Simulation summary

GdBr2Cl in C2/m was studied in r2SCAN+rVV10, where its VB effective density of states at room temperature equals 1.3e+20 cm^-3 and its separation of the two highest valence bands in the VBM spin channel equals 0.13 eV.
MnPO5H in P-1 was studied in r2SCAN+U, where its VB effective density of states at room temperature equals 1.4e+20 cm^-3, its separation of the two highest valence bands in the VBM spin channel equals 0.20 eV and its depth of the opposite-spin valence-band top below the VBM equals 0.06 eV.
NpAc2Cs2S6 in C2/m was studied in r2SCAN+rVV10, where its VB effective density of states at room temperature equals 4.2e+20 cm^-3, its separation of the two highest valence bands in the VBM spin channel equals 0.00 eV and its depth of the opposite-spin valence-band top below the VBM equals 0.63 eV.
Within DFT-r2SCAN, CaCuPuSe3 in Cmcm is found to have a VB effective density of states at room temperature of 3.8e+19 cm^-3, a separation of the two highest valence bands in the VBM spin channel of 0.22 eV and a depth of the opposite-spin valence-band top below the VBM of 0.80 eV.